Crystal; Symmetry; Functional; Calculated Eg^dir [eV]; Mass per unit volume [g/cc]; Energy relative to the most stable decomposition products [meV atom⁻¹]
tetragonal Ag3SbO4; P4_122, no. 91; HSEsol; 1.47; 7.80; 13